TiGeSi [Cmcm, no. 63] was studied in r2SCAN meta-GGA, where its magnetic moment equals 0.00 μB/atom.
MnZnS2 [P3m1, no. 156] was studied in r2SCAN meta-GGA, where its magnetic moment equals 0.00 μB/atom.
antiperovskite AlLa3N was studied in r2SCAN meta-GGA, where its magnetic moment equals 0.00 μB/atom.
Cr4FeMgO8 [F-43m, no. 216] was studied in HSE06 hybrid DFT (remark: the magnetic order is undecided), where its magnetic moment equals 0.14 μB/atom.
Magnéli phase V6O11 was studied in r2SCAN+U, where its magnetic moment equals 0.47 μB/atom.
Within r2SCAN meta-GGA, GeSi2S6 [C2/c, no. 15] is found to have a magnetic moment of 0.00 μB/atom.
WMnYKO6 [P21, no. 4] was studied in r2SCAN meta-GGA, where its magnetic moment equals 0.00 μB/atom.
GaZnMn2 [P4/mmm, no. 123] was studied in revTPSS, where its magnetic moment equals 1.33 μB/atom.
Within r2SCANh, Sc2Cu2Sr3O5S2 [I4/mmm, no. 139] is found to have a magnetic moment of 0.00 μB/atom.
Within r2SCAN meta-GGA, AgCu3 [P4/nmm, no. 129] is found to have a magnetic moment of 0.00 μB/atom.
Within r2SCAN meta-GGA, Ga2Ni6Y3 [Im-3m, no. 229] is found to have a magnetic moment of 0.00 μB/atom.
Within r2SCAN meta-GGA, SnV2O7 [Pa-3] is found to have a magnetic moment of 0.00 μB/atom.
Within r2SCAN meta-GGA, ZnCu3 [I4/mmm, no. 139] is found to have a magnetic moment of 0.00 μB/atom.
Within r2SCAN+rVV10, Ga2Co [I4/mcm, no. 140] (remark: the magnetic order is undecided) is found to have a magnetic moment of 0.36 μB/atom.
Within HSE06 hybrid DFT, Rb2VO3 [Cmce] is found to have a magnetic moment of 0.00 μB/atom.
Within r2SCAN+rVV10, Zn2SiTe4 [I-4, no. 82] is found to have a magnetic moment of 0.00 μB/atom.
Within r2SCAN meta-GGA, InBiS2 [P21/m, no. 11] is found to have a magnetic moment of 0.00 μB/atom.
Within r2SCAN meta-GGA, Ga5Ag6 [Cm, no. 8] is found to have a magnetic moment of 0.00 μB/atom.
CuGd3O6 [P-1, no. 2] was studied in r2SCAN+U+rVV10 (remark: the magnetic order is undecided), where its magnetic moment equals 0.00 μB/atom.
HgMgS2 [Pmn21, no. 31] was studied in r2SCAN+rVV10, where its magnetic moment equals 0.00 μB/atom.
Within r2SCAN meta-GGA, CaGe4O9 [C2, no. 5] is found to have a magnetic moment of 0.00 μB/atom.
WTi4C4 [I4/m, no. 87] was studied in r2SCAN meta-GGA, where its magnetic moment equals 0.00 μB/atom.
Within r2SCAN+rVV10, Pd4Sr3As4 [Immm, no. 71] is found to have a magnetic moment of 0.00 μB/atom.
Within r2SCAN meta-GGA, Ga2GeSe [I-42d] is found to have a magnetic moment of 0.00 μB/atom.
V3KO7 [C2/m, no. 12] was studied in r2SCAN+U (remark: the magnetic order is undecided), where its magnetic moment equals 0.18 μB/atom.
Cd2BaO3 [Pmmn, no. 59] was studied in r2SCAN+rVV10, where its magnetic moment equals 0.00 μB/atom.
Within r2SCAN meta-GGA, Ti10Ga3Sb3 [Fmm2] is found to have a magnetic moment of 0.00 μB/atom.
Within r2SCAN meta-GGA, InAsO3 [R3m, no. 160] is found to have a magnetic moment of 0.00 μB/atom.
RbZn4P3 [P4/mmm] was studied in LAK, where its magnetic moment equals 0.00 μB/atom.
Ti10GeSb6 [P-31m, no. 162] was studied in r2SCAN meta-GGA, where its magnetic moment equals 0.00 μB/atom.
Within r2SCAN meta-GGA, GaNb3C2 [P63/mmc, no. 194] is found to have a magnetic moment of 0.00 μB/atom.
Within r2SCAN+rVV10, Ag2MgSnTe4 [I-42m] is found to have a magnetic moment of 0.00 μB/atom.